First-principles data

Calculations on Ag1 In1 S1 Te1 (Cc, No. 9) with MACE-MPA-0+D3(BJ) (machine-learned potential) yield a volume of 28.5 Å³ per atom.
With r2SCAN, we obtain for SrPdNi4 (P-6m2) a lowest optical phonon at the zone centre (negative if imaginary) of 82.11 cm⁻¹.